Simulation summary

When the ZrPtSi (101̄0) surface [#189] (3.8 Å thick film) is calculated with r2SCAN+D3(BJ) (remark: doubtful: it includes the strain energy of another functional's geometry), the surface energy σ is 2.5 J m⁻².
When a neutral scandium-site vacancy (15-fold site) in Sc₅Si₃ [#193] (supercell size: 32 atoms) is calculated with GGA-PBEsol, the DOS near EF (about ±0.4 eV) is 0.751 states/eV per atom.
When the LaNiBi (110) surface [#216] (11.7 Å thick film) is calculated with GGA-PBEsol, the surface energy σ is 1.0 J m⁻².
When a neutral Te vacancy in a sheet of GeTe (32-atom cell) is calculated with r²SCAN, the computed max. energy gap near EF is 1.380 eV and the computed occupied-unoccupied gap is 1.380 eV.
We ran PET-OMat-S (machine-learned potential) on Li₆Ac₂As₃P [#8] and found that its bulk modulus is 49 GPa.
We ran r²SCAN on ScPdAu4 [C2/m] and found that its separation of the closest pair of atoms is 2.822 Å.
We ran rMS-RPBEl on La3AgAl3Ge2 [P31m] and found that its DOS near EF (about ±0.4 eV) is 0.440 states/eV per atom.
We ran r²SCAN on a neutral zirconium-site vacancy in a sheet of ZrSeTe (36-atom cell, chemical potentials of the pure elements) and found that its defect formation energy is 5.0 eV.
We ran GGA-PBEsol on Hf₂Nb₃TiC₆ [#12] and found that its DOS near EF (about ±0.4 eV) is 0.306 states/eV per atom, its Voigt–Reuss–Hill shear modulus is 207.5 GPa, its Young's modulus E in the Hill approximation is 501.4 GPa, its Poisson's ratio νH in the Hill approximation is 0.208, its polycrystalline P-wave velocity is 7.772 km/s and its transverse wave speed cT in a polycrystalline solid is 4.719 km/s.
We ran HSE on magnesium incorporated on the thallium sublattice in HgTl₂SnI₄ [#12] (dopant: Mg, 8.33%) and found that its computed max. energy gap near EF is 2.283 eV and its computed occupied-unoccupied gap is 0.000 eV.
We ran HSE on the Ta₄Mn (101) surface [#87] (8.6 Å thick film) and found that its workfunction is 3.5 eV.
We ran GGA-PBEsol on Te substituting for As (3-fold site) in Ba2PtAs2 [C2/m] (1 in 12) and found that its DOS near EF (about ±0.4 eV) is 0.419 states/eV per atom.
We ran SevenNet-l3i5 (machine-learned potential) on a neutral germanium-site vacancy in SrAg₄Ge₂ [#10] (28-atom cell, chemical potentials of the pure elements) and found that its defect formation energy is 0.9 eV.
When the Cu₈Ge (100) surface [#139] (15.3 Å thick film) is calculated with r2SCAN+SOC, the DOS near EF (about ±0.2 eV) is 0.269 states/eV per atom.
When vanadium incorporated on the chromium sublattice in Cr₃C₂ [#167] (1 of 24 replaced) is calculated with mBEEF, the DOS near EF (about ±0.4 eV) is 1.001 states/eV per atom.
We ran r²SCAN on Sr2IrAuC [P4/mmm] and found that its DOS near EF (about ±0.4 eV) is 0.334 states/eV per atom.